Calculated properties

Task: estimate the r2SCAN+rVV10 result for TiMo2NbS8 (space group P3m1) (-3% uniaxial strain along [1-100]).
Answer: density of states within about 0.4 eV of the Fermi level 0.262 states/eV per atom